{"compound": "PdSrZn", "space_group": "Pnma", "method": "r2SCAN", "formation enthalpy [eV per atom]": -0.57}
{"compound": "Al2Cl8Pd", "space_group": "P2_1/c", "method": "r2SCAN+rVV10", "total magnetic moment per atom [μ_B/atom]": 0.00}
{"compound": "GaNb3Ti4", "space_group": "Im-3m", "method": "PBE", "G [GPa]": 10, "Young's modulus E [GPa]": 29}
{"compound": "KCuAu2S2", "space_group": "C2/m", "method": "r2SCAN", "average volume per atom [Å^3/atom]": 25.6}
{"compound": "Cs2Mn3S4", "space_group": "C222", "method": "r2SCAN", "formation enthalpy [eV per atom]": -1.32}
{"compound": "LiNiRh2", "space_group": "Imm2", "method": "PBEsol+DMFT at 600 K with a fixed double counting, paramagnetic", "band gap of the paramagnetic state from DMFT [eV]": 0.0, "mass enhancement m*/m from DFT+DMFT": 1.5, "Sommerfeld constant per formula unit calculated within DMFT [mJ/(mol K²)]": 16.0, "largest unscreened (instantaneous) local moment along one axis within DMFT [μ_B]": 1.25, "largest screened local moment along one axis from paramagnetic DMFT [μ_B]": 0.2}
{"compound": "BrNiO", "space_group": "Pmmn", "method": "r2SCAN+rVV10", "total magnetic moment per atom [μ_B/atom]": 0.33}
{"compound": "F4FeSr", "space_group": "I4/mcm", "method": "PBE", "average volume per atom [Å^3/atom]": 15.4}
{"compound": "Ba2CO6Si", "space_group": "P2_1", "method": "r2SCAN", "total magnetic moment per atom [μ_B/atom]": 0.00}
{"compound": "Ba2In7Rh9", "space_group": "P6mm", "system": "NM calculation", "method": "r2SCAN", "bulk modulus B0 [GPa]": 99}
{"compound": "Mn2PtRu", "space_group": "I4/mmm", "method": "r2SCAN", "density [g/cm³]": 12.20, "atomization energy per atom [eV per atom]": 5.00, "DOS at the Fermi level [per eV per atom]": 0.655}
{"compound": "NaNb2SSe3", "space_group": "P3m1", "method": "r2SCAN+rVV10", "formation enthalpy [eV per atom]": -1.17}